DFT results

cubic iridium in Fm-3m, No. 225, Ru solute atom at the (111) surface, unreconstructed stepped (332) surface, 12.5 Å wide terraces, close-packed B steps with triangular microfacets, one first-layer Ir at the terrace center replaced by Ru every 8.1 Å parallel to the step | DFT-PBEsol | μ(Ru): 0.0 μB